Q: What does r2SCAN+U give for CaMgCoF6 (P-31c)?
A: The shear modulus μ is 35.4 GPa, the elastic modulus is 93.0 GPa, the Poisson ratio is 0.31, the ρ is 3.43 g/cm3, the bulk modulus −V(∂P/∂V) is 80.4 GPa and the universal anisotropy index (5G_V/GR + KV/KR − 6) is 0.85.

Task: estimate the r2SCAN+rVV10 result for SrAl2Te4 (P4/nbm, No. 125).
Answer: shear modulus μ 17.9 GPa, elastic modulus 44.5 GPa, Poisson ratio 0.24, ρ 4.69 g/cm3, bulk modulus −V(∂P/∂V) 28.3 GPa and universal anisotropy index (5G_V/GR + KV/KR − 6) 0.49

Task: estimate the r2SCAN+rVV10 result for SbSe (Imm2, No. 44).
Answer: shear modulus μ 12.8 GPa, elastic modulus 33.1 GPa, Poisson ratio 0.30, ρ 5.67 g/cm3, bulk modulus −V(∂P/∂V) 23.5 GPa and universal anisotropy index (5G_V/GR + KV/KR − 6) 13

Q: What does r2SCAN+U give for Na4Mn2(P2O7)F6 (P2/c, No. 13)?
A: The shear modulus μ is 22.7 GPa, the elastic modulus is 59.9 GPa, the Poisson ratio is 0.32, the ρ is 3.20 g/cm3, the bulk modulus −V(∂P/∂V) is 52.1 GPa and the universal anisotropy index (5G_V/GR + KV/KR − 6) is 1.5.